## cubic indium(III) arsenide (F4̄3m), Co interstitial
DD-RSH-CAM results
remark: this charge state isn't settled
closest cobalt–arsenic distance, charge state +2: 2.58 Å